According to BEEF-vdW, HgGeO3 (R-3c) has a calculated energy gap of 0.00 eV.
At the DFT-HSE06 level, SrBaAgBi (F-43m) shows a calculated energy gap of 0.26 eV.
At the r2SCAN+SOC level, monoclinic Pb2Sn3HgSe6 (Cm) shows a calculated energy gap of 0.46 eV.
At the PBEsol+SOC level, cubic MgZrRu4 (F-43m) (in the MgZrFe4 lattice) shows a calculated energy gap of 0.00 eV.
According to vdW-DF2, rhombohedral KNaPbHgCl6 (R3) has a calculated energy gap of 2.03 eV.
At the DFT-r2SCAN level, tetragonal MgCdZn2Te4 (P-42m) shows a calculated energy gap of 1.76 eV.
According to DFT-r2SCAN, tetragonal CsRbSe (P4/nmm) (in the CsKSe lattice) has a calculated energy gap of 2.55 eV.
According to DFT-HSE06, Zr3MoSi2 (Cmmm) has a calculated energy gap of 0.00 eV.